Calculated properties

With GGA-PBEsol, we obtain for Co4AlInGaGe [No. 25] an energy of mixing from Co4AlIn2Ge and Co4AlGa2Ge in the Pmmm structure of 3.081 meV/atom, a Poisson's ratio (Hill average) of 0.308, a longitudinal speed of sound in a polycrystal of 5.633 km/s, a transverse speed of sound in a polycrystal of 2.970 km/s and an elastic Debye temperature of 427.5 K.